Computed values

Nb-V-Ir compound Nb2VIr (space group No. 40) / PET-MAD-S 1.6 (machine-learned potential) / GH 85.04 GPa / modulus of elasticity (Hill average) 222.3 GPa / max. Γ phonon freq. (computed cell) 298.9 1/cm / excess enthalpy over a mechanical mixture of Pm-3n Nb3Ir and Pm-3n V3Ir 48.31 meV/atom / Poisson's ratio (Hill) 0.307 / polycrystalline longitudinal elastic wave velocity vl 5.235 km s⁻¹
copper indium gallium selenide Cu2InGaSe4 (space group No. 82) / PET-OMAD-S (machine-learned potential) / GH 23.03 GPa / modulus of elasticity (Hill average) 61.59 GPa / single-crystal elastic constant C11 80.59 GPa / single-crystal elastic constant C12 53.46 GPa / single-crystal elastic constant C13 54.46 GPa / single-crystal elastic constant C33 81.52 GPa
Ta-Pt compound TaPt2 (space group No. 71) / PET-MAD-S 1.6 (machine-learned potential) / GH 104.7 GPa / modulus of elasticity (Hill average) 271.1 GPa / Poisson's ratio (Hill) 0.294 / polycrystalline longitudinal elastic wave velocity vl 4.239 km s⁻¹ / vt (polycrystal) 2.290 km s⁻¹ / ΘD (elastic) 303.1 K
Ca2MgSbAs (space group No. 36) / PET-OMAD-S (machine-learned potential) / GH 28.42 GPa / modulus of elasticity (Hill average) 69.30 GPa / Poisson's ratio (Hill) 0.219 / polycrystalline longitudinal elastic wave velocity vl 4.562 km s⁻¹ / vt (polycrystal) 2.735 km s⁻¹ / ΘD (elastic) 302.8 K